Calculated properties

crystal; symmetry; method; volume per atom [Å³ per atom]
InAlGa2As2Sb2; Cm, monoclinic; r2SCAN meta-GGA; 27.2
ilmenite-type ZnTiO3; R-3; Hartree-Fock; 10.6
Ta3Nb5Pb; Imm2, orthorhombic; r2SCAN+rVV10; 18.6
ZrTaC; P2/m; r2SCAN meta-GGA; 15.5